DFT results

Hf3VN4 in Cmmm by r2SCAN -> average DOS within approximately ±0.4 eV of the Fermi level 0.233 states/eV per atom, spin polarization near the Fermi level -13.36 %, largest atomic spin magnetic moment 1.700 Bohr magnetons